Calculated properties

monoclinic MnNi<sub>4</sub>Ga [C2/m]
functional: r2SCAN + spin-orbit coupling
MCA constant: 0.57 MJ/m³
magneto-crystalline anisotropy energy E<sub>MCA</sub>: 0.24 meV per magnetic atom